Compound, Space group, Case, Method, Remark, Result
HfN2Zr, C2/m, -, revPBE, -, DOS near EF (about ±0.2 eV) 0.312 states/eV per atom
fluorite-type In2Pt(111) slab, -, d_slab = 3.7 Å, DFT (PBEsol), -, DOS near EF (about ±0.2 eV) 0.696 states/eV per atom
Co3Fe3NiPd2(10-10) slab, P31m, d_slab = 3.8 Å, DFT (PBEsol), doubtful, DOS near EF (about ±0.2 eV) 1.180 states/eV per atom; maximum spin magnetic moment on a single atom 2.860 μ_B
C2TaZr(11-20) slab, R-3m, d_slab = 6.4 Å, DFT (PBE), -, DOS near EF (about ±0.2 eV) 0.440 states/eV per atom
WP, P-6m2, "(11-20) surface, 8.0 Å film", DFT (PBEsol), -, DOS near EF (about ±0.2 eV) 0.737 states/eV per atom
Na6SiTe(11-20) slab, P-6m2, d_slab = 8.0 Å, DFT (LDA), -, DOS near EF (about ±0.2 eV) 0.449 states/eV per atom
L12 PdPt3(111) slab, -, d_slab = 9.1 Å, DFT (LDA), doubtful, DOS near EF (about ±0.2 eV) 1.907 states/eV per atom
LaRhGe3, I4mm, "(100) surface, 4.4 Å film", WC, -, DOS near EF (about ±0.2 eV) 0.691 states/eV per atom